DFT results

DFT (PBEsol) gives Hg₂MnReO₆ in Fm3̄m (remark: not the ground state) an electronic DOS in a window of about ±0.4 eV centered on the Fermi energy of 0.397 states/eV per atom, a spin polarization P close to the Fermi level of 31.77 % and a maximum local spin moment of 3.543 μB. DFT (PBE) predicts that a neutral N interstitial in Pt2Y in Fd-3m (24-atom cell) has an electronic DOS in a window of about ±0.4 eV centered on the Fermi energy of 0.563 states/eV per atom. MACE-MPA-0 (machine-learned potential) predicts that a neutral missing tellurium atom (Va_Te) (site 6 of 7) in Mo₂V₂SeTe₇ in P3m1 (36-atom cell, chemical potentials of the pure elements) (remark: doubtful: it includes the strain energy of another functional's geometry) has an energy of formation of 0.4 eV. DFT (PBEsol) predicts that La2AgCuSi2 in P-6m2 has an electronic DOS in a window of about ±0.4 eV centered on the Fermi energy of 0.716 states/eV per atom.